Computed values

Compound & Symmetry & Case & Functional & Remark & Result \\
\hline
PbGe$_{4}$O$_{9}$ & C2 & +1.2% strain applied along the [100] axis & HSE06 & - & theoretical direct band gap 5.407 eV \\
MgSiO$_{3}$ & P2$_{1}$/c & (100) plane strained biaxially by +3%, remaining dimensions unchanged & PBEsol & - & m$_{e}$* 0.42 m₀ \\
InSb & Cmcm & +3% shear, axes [010] and [100] & PBEsol & doubtful & strain energy E$_{s}$ 2.280 meV atom⁻¹ \\
Hf4Pd2AgAu5 & I4mm & I4mm order with 40% unlike pairs & r2SCAN & - & ΔH$_{f}$ -0.67 eV/atom \\
Ir3Pd5 & C2/c & - & r2SCAN & - & density of states within about 0.4 eV of the Fermi energy 1.410 states/eV per atom; energy relative to the P4/mmm phase 8.93 meV atom⁻¹ \\
PtCoTi$_{6}$ & I4/mmm & - & PBEsol & - & density 7.409 g/cm³; mean nearest-neighbour distance 2.670 Å; lattice parameter along the a axis 4.305 Å; c-axis length 13.09 Å; average nearest-neighbor distance at the 12-coordinate Pt site 2.774 Å \\
C$_{3}$H$_{3}$BrN$_{2}$O$_{3}$ & P2$_{1}$/m & under biaxial strain of +0.5% in the (001) plane & HSE06+D3 & - & longest N bond length in the first coordination shell 1.378 Å; strain component in the direction normal to (001) -0.143 % \\
C$_{12}$H$_{14}$N$_{4}$O$_{6}$Zn & P$\bar{1}$ & under an applied pressure of 1 GPa & r2SCAN+D3(BJ) & - & longest Zn bond length in the first coordination shell 2.107 Å; volume change -5.881 % \\
IrPtBaSi$_{2}$ & I$\bar{4}$m2 & - & PBEsol & - & volume 20.4 Å³ per atom \\
O & R$\bar{3}$m & under an applied pressure of 1.5 GPa & optB88-vdW & - & volume 13.1 Å³ per atom \\
Ni$_{3}$Fe$_{2}$Mn$_{2}$ & R3m & under an applied pressure of 10 GPa & PBEsol & - & lattice parameter along the a axis 2.403 Å; c-axis length 41.66 Å; density 9.512 g/cm³; mean nearest-neighbour distance 2.388 Å; minimum distance from Fe to its nearest neighbors 2.352 Å; longest Fe bond length in the first coordination shell 2.429 Å \\
CoAlF6 & #148 & - & r2SCAN & - & magnetic moment per atom 0.50 μB per atom \\